Simulation summary

r2SCAN on r2SCAN+rVV10 geometries run on α-cristobalite SiO2(101) surface with 4.9 single silanol groups per nm², O atom (in C2H7O2Si; bonded to O and Si) of the adsorbed product of the step O-SiMe2(NMe2)* + H2O2 → O-SiMe2(OOH)* + HNMe2 (earlier: SiMe2(NMe2)2 binds at O-H and loses NMe2 as HNMe2), surface coverage 0.61 nm⁻² (remark: the product may have lower forms; less sure, as electrons probably drifted into a level that the hole pulls down) finished: Bader atomic charge q(O) in the core-hole final state, hole charge counted = -0.42 e, adsorbate's uptake of Bader electrons in response to core ionisation (overstates the charge transfer) = 0.13